First-principles data

r2SCAN+U+rVV10 predicts that Cs2KCu2Br6 [C2/m] has a formation energy of -1.28 eV/atom.